Computed values

PBE0-D3(BJ)/SMD//B3LYP-D4 with 12 explicit outer waters run on aqueous-phase conversion of [FeF3(H2O)3]⁻ to [FeF3(OH)(H2O)2]²⁻ with release of H⁺ (remark: the same calculation in ωB97M-V/SMD missed its lab check; the method's mean absolute error on like measurements is 2.2 log units) finished: pKa (25 °C) = 13.3
ωB97M-V/C-PCM//B3LYP-D4 with no outer waters and a literature proton hydration energy run on the aqueous equilibrium N2H5⁺ ⇌ N2H4 + H⁺, ligand, in any protonation state: hydrazine (remark: the same calculation in ωB97M-V/SMD missed its lab check) finished: pKa (25 °C) = 4.0
r²SCAN-D4/SMD//B3LYP-D4 with no outer waters and a literature proton hydration energy run on [Hf(C6H4O2)(OH)2(H2O)2] = [Hf(C6H4O2)(OH)3(H2O)]⁻ + H⁺ in aqueous solution, ligand, in any protonation state: catecholate (remark: the same calculation in ωB97M-V/SMD missed its lab check; the method's mean absolute error on like measurements is 4.0 log units) finished: pKa (25 °C) = 5.1
PBE0-D3(BJ)/SMD//B3LYP-D4 with no outer waters and a literature proton hydration energy run on aqueous equilibrium HF ⇌ F⁻ + H⁺ (remark: the same calculation in ωB97M-V/SMD missed its lab check; the method's mean absolute error on like measurements is 3.8 log units) finished: pKa (25 °C) = 14.1
r²SCAN-D4/SMD//B3LYP-D4 with no outer waters and a literature proton hydration energy run on aqueous-phase conversion of [WO2F2(OH)(H2O)]⁻ to [WO2F2(OH)2]²⁻ with release of H⁺ (remark: the same calculation in ωB97M-V/SMD missed its lab check; the method's mean absolute error on like measurements is 4.0 log units) finished: pKa (25 °C) = 10.3
r²SCAN-D4/SMD//B3LYP-D4 with 12 explicit outer waters run on reaction [Pt(OH)(H2O)3]⁺(aq) ⇌ [Pt(OH)2(H2O)2](aq) + H⁺(aq) (remark: the same calculation in ωB97M-V/SMD missed its lab check; the method's mean absolute error on like measurements is 2.6 log units) finished: pKa (25 °C) = 3.7
ωB97M-V/C-PCM//B3LYP-D4 with no outer waters and a literature proton hydration energy run on reaction [Ir(OH)3(H2O)3]⁺(aq) ⇌ [Ir(OH)4(H2O)2](aq) + H⁺(aq) (remark: the same calculation in ωB97M-V/SMD missed its lab check) finished: pKa (25 °C) = -3.3
ωB97M-V/SMD//B3LYP-D4 with no outer waters and a literature proton hydration energy run on formation of [MoO3(C2H3O2)(OH)]²⁻ and H⁺ from [MoO3(C2H3O2)]⁻ and H2O in water, ligand, in any protonation state: acetate (remark: this method missed its lab check; the method's mean absolute error on like measurements is 4.1 log units) finished: pKa (25 °C) = 9.9, standard Gibbs energy of reaction (ΔrG°) at 25 °C = 56.5 kJ mol⁻¹